compound  space group  theory  result
Ag(BF4)F  P4/n  r²SCAN+rVV10  computed bandgap 0.87 eV
CuMoS<sub>2</sub>  P2/c, monoclinic  r²SCAN+rVV10  net spin moment 0.00 μ_B/atom
TiCrSi<sub>2</sub>  Pbam, orthorhombic  DFT-r2SCAN  enthalpy of formation -0.49 eV atom⁻¹
ScSiBi<sub>4</sub>  C2/m, monoclinic  r²SCAN+rVV10  volumetric mass density 8.77 g/cm^3; signed distance to the hull of all other phases (positive above) 119 meV atom⁻¹; atomisation energy per atom 3.38 eV atom⁻¹; density of states at the Fermi level 0.43 per eV per atom